{"compound": "Ge2Ti2W", "space_group": "Pmc2_1", "method": "r²SCAN", "density [g/cm3]": 9.09, "ΔE vs. competing phases [meV atom⁻¹]": 139, "atomization energy per atom [eV/atom]": 5.41, "density of states at the Fermi energy [per eV per atom]": 0.29}
{"compound": "germania (GeO2)", "space_group": "R3", "method": "r²SCAN+rVV10", "density [g/cm3]": 3.44, "ΔE vs. competing phases [meV atom⁻¹]": 173, "atomization energy per atom [eV/atom]": 4.98, "experiment": "GeO2 (phase not stated): cohesive energy 340.9 kcal/mol (atomization energy per formula unit); GeO2 (tetragonal, P42/mnm): density 6.28 g/cm³ (single crystal)"}
{"compound": "CrB-type yttrium monosilicide", "method": "r²SCAN", "density [g/cm3]": 4.47, "ΔE vs. competing phases [meV atom⁻¹]": -85, "atomization energy per atom [eV/atom]": 5.29, "density of states at the Fermi energy [per eV per atom]": 0.48, "experiment": "density 4.5 g/cm³ (Bf)"}
{"compound": "scheelite-type BiF4Li", "method": "r²SCAN", "density [g/cm3]": 6.23, "ΔE vs. competing phases [meV atom⁻¹]": -1, "atomization energy per atom [eV/atom]": 4.03}
{"compound": "Hf6OsTe2", "space_group": "P-62m", "method": "rev-vdW-DF2", "density [g/cm3]": 13.39, "ΔE vs. competing phases [meV atom⁻¹]": 42, "density of states at the Fermi energy [per eV per atom]": 0.57}
{"compound": "niobium(V) oxide (Nb2O5)", "space_group": "P1", "method": "r²SCAN", "density [g/cm3]": 4.29, "ΔE vs. competing phases [meV atom⁻¹]": 39, "atomization energy per atom [eV/atom]": 6.72, "experiment": "Nb2O5 (phase not stated): density 4.46 g/cm³, cohesive energy 6.85 eV per atom (atomization enthalpy at 298 K, from measured heats, thermochemical cycle)"}
{"compound": "CaZn2As2", "space_group": "P-3m1", "method": "r²SCAN+rVV10", "density [g/cm3]": 5.19, "ΔE vs. competing phases [meV atom⁻¹]": -96, "atomization energy per atom [eV/atom]": 3.14, "experiment": "density 5.06 g/cm³ (CaAl2Si2 type, X-ray density, X-ray diffraction)"}
{"compound": "WO3", "space_group": "I4mm", "method": "r²SCAN+D4", "density [g/cm3]": 5.96, "ΔE vs. competing phases [meV atom⁻¹]": 151, "experiment": "WO3 (P21/c): density 7.16 g/cm³ (crystalline, approximate)"}
{"compound": "Pt11Zr9", "space_group": "I4/m", "method": "r²SCAN", "density [g/cm3]": 13.29, "ΔE vs. competing phases [meV atom⁻¹]": 98, "atomization energy per atom [eV/atom]": 6.78, "density of states at the Fermi energy [per eV per atom]": 0.57}
{"compound": "GeLi2Zn", "space_group": "P6_3/mmc", "method": "r²SCAN", "density [g/cm3]": 3.90, "ΔE vs. competing phases [meV atom⁻¹]": -41, "atomization energy per atom [eV/atom]": 2.51, "density of states at the Fermi energy [per eV per atom]": 0.08, "experiment": "GeLi2Zn (low-temperature β, Li2ZnSi type, P-3m1): density 3.77 g/cm³ (X-ray density, X-ray diffraction)"}
{"compound": "B2CCo2Gd", "space_group": "I4/mmm", "method": "r²SCAN", "density [g/cm3]": 7.85, "ΔE vs. competing phases [meV atom⁻¹]": 41, "atomization energy per atom [eV/atom]": 5.96, "density of states at the Fermi energy [per eV per atom]": 0.37}
{"compound": "RbZn4As3", "space_group": "R-3m", "method": "r²SCAN+rVV10", "density [g/cm3]": 5.36, "ΔE vs. competing phases [meV atom⁻¹]": 23, "atomization energy per atom [eV/atom]": 2.45}
{"compound": "N2SeZr2", "space_group": "P6_3/mmc", "method": "r²SCAN", "density [g/cm3]": 6.27, "ΔE vs. competing phases [meV atom⁻¹]": -155, "atomization energy per atom [eV/atom]": 6.59}
{"compound": "chalcopyrite CuAlS2", "space_group": "I-42d", "method": "r²SCAN", "density [g/cm3]": 3.50, "ΔE vs. competing phases [meV atom⁻¹]": -62, "atomization energy per atom [eV/atom]": 4.32, "experiment": "density 3.47 g/cm³ (chalcopyrite)"}
{"compound": "Cu2NaS2", "space_group": "C2/m", "method": "r²SCAN+rVV10", "density [g/cm3]": 4.15, "atomization energy per atom [eV/atom]": 3.70, "density of states at the Fermi energy [per eV per atom]": 0.612}
{"compound": "beta-silver(I) iodide", "method": "r²SCAN+rVV10", "density [g/cm3]": 5.63, "ΔE vs. competing phases [meV atom⁻¹]": 22, "atomization energy per atom [eV/atom]": 2.56, "experiment": "density 5.67 g/cm³ (β, wurtzite); AgI (phase not stated): cohesive energy 108.3 kcal/mol"}